DFT results

bare Ru(0001), surface Ru atom (bonded to 9 Ru, and to O and C of the adsorbate; level with the adsorbate-free surface's top heavy atom; one of 3 alike) beside intact adsorbed Cr(CO)6, coverage 0.99 per nm² / RPBE ΔSCF on r2SCAN+rVV10 geometries (remark: its lab check passed, but had no case like this; at best metastable, as a reacted form is lower) / core-level Ru 3d5/2 binding energy (from the Fermi level, calibrated to one measured line) 279.95 eV / core-level Ru 3d5/2 binding-energy shift (relative to the substrate's own line) -0.04 eV